Calculated properties

NiFe2Ge2 (Pmma, No. 51) by r2SCAN -> density of electronic states at εF 0.69 per eV per atom
Bi2AuBa5O (P4/mmm, No. 123) by r²SCAN+rVV10 -> σ_abs/V for a small spherical nanoparticle in water at λ = 400–700 nm 14 μm²/μm³, σ_abs/V for a small spherical nanoparticle in water at λ = 700–1350 nm 3.8 μm²/μm³
SrZrPt2Zn2 (P-3m1) by r2SCAN -> imaginary dielectric function ε2 (interband only) at 0.5 eV 122, imaginary dielectric function ε2 (interband only) at 0.75 eV 44, imaginary dielectric function ε2 (interband only) at 1 eV 19, imaginary dielectric function ε2 (interband only) at 1.25 eV 11, imaginary dielectric function ε2 (interband only) at 1.5 eV 9.8, imaginary dielectric function ε2 (interband only) at 2 eV 12
Pt2Ni9Sb (P4/mmm, No. 123) by r2SCAN -> volume per atom 12.1 Å3/atom
SrBaS2 (R-3m, No. 166) by r²SCAN+rVV10 -> Pugh's ductility index (B/G) 1.65, speed of longitudinal sound waves 4.75 km/s, shear wave velocity 2.75 km/s, average acoustic velocity 3.05 km/s, TD 293 K, lower limit of lattice thermal conductivity 0.59 W/mK
FrNaCl2 (P4/nmm) by HSE06 -> theoretical minimum direct band gap 5.99 eV, theoretical electronic band gap Eg with SOC included 5.84 eV, theoretical spin-orbit-corrected direct band-gap energy 5.87 eV
Sr2Ag3Au (Fmmm) by r2SCAN -> reflectivity for light of wavelength 450 nm 59 %, reflectivity for light of wavelength 550 nm 59 %, reflectivity for light of wavelength 633 nm 57 %, reflectivity for light of wavelength 650 nm 56 %
WInNaF6 (P-31c, No. 163) by r²SCAN+U -> me*[001] 28 m_e